{"formula": "monolayer MoS2, with one top S in 16 missing", "case": "etch step SF6(g) → F (on 3 Mo) + SF5 (near the surface, with no covalent bond to it), where the SF5 is held as an anion (SF6 breaking its S-F bond), 1.40 nm² cell", "xc": "rev-vdW-DF2//r²SCAN+rVV10", "remark": "not checked against measurements", "pre-reaction adsorption energy (negative = favorable) [eV]": -0.27, "reaction energy from separated reactants to product [eV]": -1.47}
{"formula": "α-cristobalite SiO2(101) terminated by 4.9 non-geminal single silanol groups per nm²", "case": "reaction O-WCl4* + SiH4 → O-WHCl3* + SiH3Cl (ligand swap with a co-reactant; following O-H* + WCl5 → O-WCl4* + HCl; the grafted W is bonded to one O and one OH of the surface), 1.63 nm² cell", "xc": "r²SCAN+rVV10", "remark": "not checked against measurements", "adsorption energy prior to reaction, negative for binding [eV]": -0.30, "net reaction energy including product desorption, from separated reactants to separated products [eV]": 0.30, "E_rxn at the most stable site found (separated products vs. separated reactants) [eV]": 0.22, "reaction energy from separated reactants to adsorbed products, before desorption [eV]": -0.10, "desorption energy of the gaseous product [eV]": 0.41}
{"formula": "Si(100)-(2×1), with one F on each dimer atom", "case": "etch step F2(g) → F (on a further Si) + F (on the site's own Si and its neighbour Si), with the surface's Si-Si parted (the first reaction of F2 near the Si-O back bond of (*O)(*Si)(*SiF)SiF; O inserted in one of its back bonds), 1.18 nm² cell", "xc": "rev-vdW-DF2//r²SCAN+rVV10", "remark": "not checked against measurements", "pre-reaction adsorption energy, negative for a bound state [eV]": -0.10, "reaction energy from the separated reactants to the product [eV]": -6.50}
{"formula": "bare germanium (001) wafer surface, 2×1 reconstructed", "case": "reaction SnH4(g) → SnH3* + H* (dissociative adsorption) at neighbouring atoms of two dimers in one row (bare Ge and bare Ge), 2.56 nm² cell", "xc": "HSE06-D3(BJ)//r²SCAN+rVV10", "remark": "not checked against measurements", "adsorption energy prior to reaction, negative for binding [eV]": -0.62, "reaction energy relative to the separated reactants [eV]": -1.75}
{"formula": "fivefold-coordinated site on the α-AlF3 (01-12) surface", "case": "ligand transfer F* + Si(CH3)4 → CH3* + SiF(CH3)3, which hands CH3 to a top Al atom (originally bonded to 5 F), 1.92 nm² cell", "xc": "RPBE//r²SCAN+rVV10", "remark": "not checked against measurements", "pre-reaction adsorption energy, negative for a bound state [eV]": 0.13, "reaction energy ΔE = E(separated products) − E(separated reactants) [eV]": 1.25, "reaction energy from the separated reactants to the adsorbed products, before desorption [eV]": 0.75, "product desorption energy [eV]": 0.50}
{"formula": "amorphous InGaZnO4 with 6.9×10¹⁴ OH/cm²", "case": "reaction O-H* + SiH3(NiPr2) → O-SiH3* + HNiPr2 (first ligand exchange), 1.16 nm² cell", "xc": "ωB97M-V//r²SCAN+rVV10", "remark": "not checked against measurements; one patch of a glass that a learned potential made", "adsorption energy prior to reaction, negative for binding [eV]": -0.97, "net reaction energy including product desorption, from separated reactants to separated products [eV]": -0.77, "E_rxn at the most stable site found (separated products vs. separated reactants) [eV]": -0.91}
{"formula": "H-covered 4H-SiC(0001) with bilayer steps, apart from the reacting sites", "case": "reaction B(CH3)3(g) → B(CH3)2* + CH3* (dissociative adsorption) at two neighbouring atoms of a step's edge (bare C and bare C), 2.62 nm² cell", "xc": "ωB97M-V//r²SCAN+rVV10", "remark": "not checked against measurements", "adsorption energy prior to reaction, negative for binding [eV]": -0.42, "reaction energy relative to the separated reactants [eV]": -2.97}
{"formula": "β-Si3N4(0001) with 6.0 NH2 and 6.0 NH per nm²", "case": "etch step (*N)2(*NH)SiF + H2O(g) → (*N)2SiF(OH)···*NH2 (H2O adding across the Si-N back bond (to *NH); biaxially strained by -4%), 1.38 nm² cell", "xc": "HSE06-D3(BJ)//r²SCAN+rVV10 with a ωB97M-V cluster correction", "remark": "not checked against measurements", "pre-reaction adsorption energy (negative = favorable) [eV]": -0.43, "reaction energy from separated reactants to product [eV]": 0.75}
{"formula": "clean InAs(111)B-2×2", "case": "reaction H2S(g) → SH* + H* (dissociative adsorption) at two atoms of one trimer (bare As and bare As), 1.92 nm² cell", "xc": "rev-vdW-DF2//r²SCAN+rVV10", "remark": "not checked against measurements", "adsorption energy prior to reaction, negative for binding [eV]": -0.21}
{"formula": "fluorinated anatase TiO2(001), with 4.7 terminal F per nm²", "case": "etch step HF(g) → F (on 1 Ti) + H (on 1 O) (HF splitting its H-F bond, starting over Ti and O), 1.28 nm² cell", "xc": "HSE06-D3(BJ)//r²SCAN+rVV10", "remark": "not checked against measurements", "pre-reaction adsorption energy, negative for a bound state [eV]": -0.27, "reaction energy from the separated reactants to the product [eV]": -0.70}
{"formula": "H-terminated Si(001)-(2×1) apart from the reaction site, with one Ge atom in the nearest equivalent top-layer site not bonded to the reaction site", "case": "reaction Ge2H6(g) → GeH3* + GeH3* (dissociative adsorption) at the two atoms of one dimer (bare Si and bare Si), 2.36 nm² cell", "xc": "RPBE//r²SCAN+rVV10", "remark": "not checked against measurements", "adsorption energy prior to reaction, negative for binding [eV]": 0.23, "reaction energy relative to the separated reactants [eV]": -1.86}
{"formula": "bare GaN(10-10)", "case": "etch step PF3(g) → F (on 1 Ga) + PF2 (on 1 Ga and 1 N) (PF3 breaking its P-F bond), 0.99 nm² cell", "xc": "rev-vdW-DF2//r²SCAN+rVV10", "remark": "not checked against measurements; the path starts from an adduct", "pre-reaction adsorption energy (negative = favorable) [eV]": -0.49}
{"formula": "SnO2 (rutile, P4₂/mnm, clean (110) surface)", "case": "ligand transfer O* + Hacac → O-H* + acac*, which hands acac to a top Sn atom (originally bonded to 5 O), 1.29 nm² cell", "xc": "r²SCAN+rVV10", "remark": "not checked against measurements; sensitive to the slab's thickness", "pre-reaction adsorption energy, negative for a bound state [eV]": -2.22, "reaction energy from the separated reactants to the product [eV]": -3.22}
{"formula": "monoclinic HfO2(-111), hydroxylated (2.3 nm⁻² terminal OH, 2.3 nm⁻² bridging OH, 2.3 nm⁻² H2O)", "case": "etch step *Hf + *OH + HF(g) → *Hf-F + H2O(g) (HF turning OH into H2O), 1.31 nm² cell", "xc": "rev-vdW-DF2//r²SCAN+rVV10", "remark": "not checked against measurements", "pre-reaction adsorption energy, negative for a bound state [eV]": -0.77, "reaction energy ΔE = E(separated products) − E(separated reactants) [eV]": -0.29, "reaction energy ΔE = E(separated products) − E(separated reactants), best site found [eV]": -0.46, "reaction energy from the separated reactants to the adsorbed products, before desorption [eV]": -1.30}
{"formula": "bare β-Ga2O3(010)", "case": "reaction Hf(NMe2)4 → Hf(NMe2)3* + NMe2* (dissociative adsorption), 1.37 nm² cell", "xc": "r²SCAN+rVV10", "remark": "not checked against measurements", "adsorption energy prior to reaction, negative for binding [eV]": -5.11, "reaction energy relative to the separated reactants [eV]": -6.59, "product energy referenced to the separated reactants, at the energetically preferred site found [eV]": -6.78}
{"formula": "Ru(0001) clean surface", "case": "reaction AlCl3 → AlCl2* + Cl* (dissociative adsorption), 1.01 nm² cell", "xc": "RPBE//r²SCAN+rVV10", "remark": "not checked against measurements", "adsorption energy prior to reaction, negative for binding [eV]": -1.10, "reaction energy relative to the separated reactants [eV]": -1.24, "product energy referenced to the separated reactants, at the energetically preferred site found [eV]": -1.35}
{"formula": "uncovered Si0.75Ge0.25(001) growth surface with 2×1 surface symmetry", "case": "reaction AsH3(g) → AsH2* + H* (dissociative adsorption) at the two atoms of one dimer (bare Si and bare Si), 2.41 nm² cell", "xc": "r²SCAN+rVV10", "remark": "not checked against measurements; one random arrangement of the alloy", "adsorption energy prior to reaction, negative for binding [eV]": -0.99, "reaction energy relative to the separated reactants [eV]": -2.47}
{"formula": "clean silicon (001) 2×1 surface with one phosphorus atom in the nearest like top-layer site not bonded to the site", "case": "reaction SiH4(g) → SiH3* + H* (dissociative adsorption) at the two atoms of one dimer (bare Si and bare Si), 2.36 nm² cell", "xc": "HSE06-D3(BJ)//r²SCAN+rVV10", "remark": "not checked against measurements", "adsorption energy prior to reaction, negative for binding [eV]": -0.45, "reaction energy relative to the separated reactants [eV]": -2.39}
{"formula": "clean Ge0.875Sn0.125(001)-(2×1) surface of a layer commensurate with the germanium lattice (−1.9% in-plane strain)", "case": "reaction SiH4(g) → SiH3* + H* (dissociative adsorption) at the two atoms of one dimer (bare Ge and bare Ge), 2.56 nm² cell", "xc": "HSE06-D3(BJ)//r²SCAN+rVV10", "remark": "not checked against measurements; one random arrangement of the alloy", "adsorption energy prior to reaction, negative for binding [eV]": -0.47, "reaction energy relative to the separated reactants [eV]": -1.56}
{"formula": "clean In0.5Ga0.5P(110)", "case": "reaction PH3(g) → PH2* + H* (dissociative adsorption; PH2 goes to the Ga atom and H to the P atom) at two bonded surface atoms (bare Ga and bare P), 1.36 nm² cell", "xc": "r²SCAN+rVV10", "remark": "not checked against measurements; one random arrangement of the alloy", "adsorption energy prior to reaction, negative for binding [eV]": -0.80, "reaction energy relative to the separated reactants [eV]": -0.80}
{"formula": "clean Re(0001) surface", "case": "etch step NF3(g) → F (on 1 Re) + NF2 (on 1 Re) (NF3 breaking its N-F bond), 1.05 nm² cell", "xc": "rev-vdW-DF2//r²SCAN+rVV10", "remark": "not checked against measurements", "pre-reaction adsorption energy, negative for a bound state [eV]": -0.43, "reaction energy from the separated reactants to the product [eV]": -2.85}
{"formula": "hydroxylated (0001) surface of α-Al2O3 with a bridging OH density of 15.3 nm⁻²", "case": "reaction O-H* + Hf(NEt2)4 → O-Hf(NEt2)3* + HNEt2 (first ligand exchange), 1.37 nm² cell", "xc": "ωB97M-V//r²SCAN+rVV10", "remark": "not checked against measurements", "adsorption energy prior to reaction, negative for binding [eV]": -1.32, "E_rxn at the most stable site found (separated products vs. separated reactants) [eV]": -2.20, "reaction energy from separated reactants to adsorbed products, before desorption [eV]": -0.66}
{"formula": "bare wurtzite ZnO(10-10)", "case": "reaction SiMe3(NMe2) → SiMe3* + NMe2* (dissociative adsorption), 1.34 nm² cell", "xc": "HSE06-D3(BJ)//r²SCAN+rVV10", "remark": "not checked against measurements", "adsorption energy prior to reaction, negative for binding [eV]": -1.65, "product energy referenced to the separated reactants, at the energetically preferred site found [eV]": -1.69}
{"formula": "(111) surface of CaF2", "case": "ligand transfer F* + Si(CH3)4 → CH3* + SiF(CH3)3, which hands CH3 to a top Ca atom (originally bonded to 7 F), 1.52 nm² cell", "xc": "ωB97M-V//r²SCAN+rVV10", "remark": "not checked against measurements", "pre-reaction adsorption energy, negative for a bound state [eV]": -0.34, "reaction energy ΔE = E(separated products) − E(separated reactants) [eV]": 1.50, "reaction energy from the separated reactants to the adsorbed products, before desorption [eV]": 1.00, "product desorption energy [eV]": 0.50}